DFT results

Q: What does mBEEF give for orthorhombic EuIrPt (space group Imma) (remark: doubtful: it includes the strain energy of another functional's geometry)?
A: The mixing energy relative to EuPt2 and EuIr2 in the Fd-3m structure is 10.55 meV/atom.